At the r2SCAN on r2SCAN+rVV10 geometries level, a surface N atom (bonded to 2 Al, and to C of the adsorbate; 0.1 Å above the adsorbate-free surface's top heavy atom) beside intact adsorbed W(CO)6 on clean (101̄0)-oriented AlN surface (θ = 1.08 nm⁻²) (remark: at best metastable, as a reacted form is lower; a bond of the surface opens) shows a Bader charge of N (ground state) of -1.92 e and a Bader charge of N (with the core hole, counting its charge) of -1.53 e.
According to r2SCAN on r2SCAN+rVV10 geometries, an N atom (in C4H13N2Si; bonded to 2 C and Si) of the adsorbed product of the step O-H* + SiH(NMe2)3 → O-SiH(NMe2)2* + HNMe2 on chlorinated α-Al₂O₃(0001) (5.1 terminal Cl/nm², 5.1 bridging OH/nm²) (θ = 0.73 nm⁻²) (remark: the product may have lower forms) has a Bader charge of N (ground state) of -1.61 e, a Bader charge of N (with the core hole, counting its charge) of -1.36 e and an adsorbate's gain of Bader electrons with the core hole (which overstates the charge transfer) of 0.14.
According to r2SCAN on r2SCAN+rVV10 geometries, an N atom (bonded to 2 C and Sn, and to Si of the surface) of intact adsorbed Sn(NMe2)4 on α-cristobalite SiO2(101) with 4.9 F per nm² (coverage 0.61 per nm²) has a Bader charge of N (ground state) of -1.33 e, a Bader charge of N (with the core hole, counting its charge) of -1.24 e and an adsorbate's gain of Bader electrons with the core hole (which overstates the charge transfer) of 0.13.
According to r2SCAN meta-GGA, the (N_B–Mg_B) defect complex in h-BN (space group P6₃/mmc) (experimental lattice constants, q = +1) has a Bader charge of N (one atom 1.0 Å from the defect's centre) of -0.84 e, a Bader charge of N (one atom 1.8 Å from the defect's centre, the lower in value of 2 sorts there) of -2.15 e, a Bader charge of N (one atom 1.8 Å from the defect's centre, the higher in value of 2 sorts there) of 0.06 e, a Bader charge of N (one atom 2.2 Å from the defect's centre) of -1.17 e, a Bader charge of B (mean over 2 atoms 2.3 Å from the defect's centre) of 2.20 e and a Bader charge of N (one atom 2.4 Å from the defect's centre) of -2.20 e.